[ωB97M-V/C-PCM//B3LYP-D4] aqueous cleavage of the Si-Si bond of Si(OH)₂-Si on an edge of a ten-atom silicon cage capped with H, as on a (100) face (a cluster model of silicon), by water (helped by NH₃), 3 further explicit waters, etchant at 1 mol/L, associative path (remark: this method missed its lab check): Gibbs free energy barrier at 25 °C (largest rise from the reactants or any preceding minimum) = 53.6 kJ/mol, log10 of the Eyring rate constant per bond (s⁻¹) at 25 °C and 1 M etchant = 3.4
[ωB97M-V/C-PCM//B3LYP-D4] aqueous Si(OH)₃-OSi(OSiH₃)₃ + H₃PO₄ reaction (Si–O cleavage, SiO₂ cluster model), 3 further explicit waters, etchant at 1 mol/L, an alternative to the lowest path found, associative path (remark: this method missed its lab check): Gibbs free energy barrier at 25 °C (largest rise from the reactants or any preceding minimum) = 69.5 kJ/mol
[LC-ωPBE-D3(BJ)/SMD//B3LYP-D4] the aqueous cleavage of the Si-O bond of Si(NH2)(OH)2-OSiH3 (a cluster model of silicon oxynitride) by water (helped by NH3), 3 further explicit waters, etchant at 1 mol/L, associative path (remark: this method missed its lab check; probably overstates the barrier, as another protonated group would leave first): Gibbs free energy of activation ΔG‡ at 25 °C for the greatest climb from the reactants or any previously reached minimum (whether or not on the path) = 58.7 kJ/mol, log10 of the Eyring rate constant per bond (s⁻¹) at 25 °C and 1 M etchant = 2.5
[DLPNO-CCSD(T)/CBS//B3LYP-D4 plus ωB97M-V/SMD solvation] wet-etch step in which aqueous F⁻ breaks the Si-O bond of the SiO₂ cluster model Si(OH)₂F-OSi(OH)₃, 2 further explicit waters, etchant at 1 mol/L, associative path (remark: this method missed its lab check): Gibbs free energy barrier at 25 °C (largest rise from the reactants or any preceding minimum) = 61.6 kJ/mol, log10 of the Eyring rate constant per bond (s⁻¹) at 25 °C and 1 M etchant = 2.0